DFT results

When tetragonal Ir3Si in #140 is calculated with PBEsol, the resistivity ρ at 300 K is 77.5 μΩ cm. When cubic LiRhAl2 in #225 is calculated with r²SCAN, the resistivity ρ at 300 K is 8.7 μΩ cm. We ran r²SCAN on tetragonal Ti2Nb2C3 in #139 and found that its resistivity ρ at 300 K is 32.1 μΩ cm. When trigonal In3NAsSb in #156 (-0.5% strain applied along the [1-100] axis) is calculated with PBEsol (remark: doubtful), the resistivity ρ at 300 K is 112.4 μΩ cm. We ran r²SCAN on hexagonal WVRh6 in #187 and found that its resistivity ρ at 300 K is 15.9 μΩ cm. When rhombohedral VNbC2 in #166 is calculated with PBEsol, the resistivity ρ at 300 K is 31.6 μΩ cm. When hexagonal Ti2RhC in #194 (in the V2RhC lattice) is calculated with r²SCAN, the resistivity ρ at 300 K is 10.8 μΩ cm. When tetragonal NiAlGe in #129 is calculated with r²SCAN, the resistivity ρ at 300 K is 15.5 μΩ cm. When TiMoInC in P-6m2 is calculated with r²SCAN, the resistivity ρ at 300 K is 41.7 μΩ cm. When Mo2NiRh in Pmm2 (on the lattice of Mo2IrRh) is calculated with PBEsol, the resistivity ρ at 300 K is 19.6 μΩ cm. When orthorhombic Au2Pt in #71 is calculated with r²SCAN, the resistivity ρ at 300 K is 2.9 μΩ cm. When orthorhombic TaW4Mo in #35 is calculated with r²SCAN, the resistivity ρ at 300 K is 6.1 μΩ cm.